Simulation summary

According to harmonic transition-state theory on optB88-vdW//rev-vdW-DF2, the reaction Mo(C6H6)(CO)3* → Mo(cyclo[CCHCHCHCHCH])(CO)3* + H* on Mo(110) precovered with 9.1 NH per nm² (1.75 nm² surface supercell) (remark: the same calculation in rev-vdW-DF2 missed its lab check on clean surfaces' barriers; the barrier may be too high, as the path starts above the reactants' lowest state; counts from the reactant's rearranged layer; the top may be too high, as its layer is in a higher form than the reactant's; may be too fast, as any rise to the separated fragments isn't counted) has a log10 of the reaction probability per collision from the gas (300 °C, if the layer doesn't block it) of 0.0.
According to harmonic transition-state theory on RPBE//rev-vdW-DF2, the reaction CH3OH* → CH2OH* + H* on Ru(0001) precovered with 11.8 F per nm² (1.02 nm² cell) (remark: the barrier may be too high, as the path starts above the reactants' lowest state; any barrier to entering the layer is left out) has a log10 of the reaction probability per collision from the gas (300 °C, if the layer doesn't block it) of -14.2.
At the harmonic transition-state theory on optB88-vdW//rev-vdW-DF2 level, the dissociation of adsorbed NH3 into adsorbed NH2 and H on CH2CHCH2-precovered Ir(111) (1.9 CH2CHCH2 per nm²) (1.03 nm² surface supercell) (remark: the same calculation in rev-vdW-DF2 missed its lab check on clean surfaces' barriers; any barrier to entering the layer is left out) shows a log10 of the reaction probability per collision from the gas (300 °C, if the layer doesn't block it) of -4.1.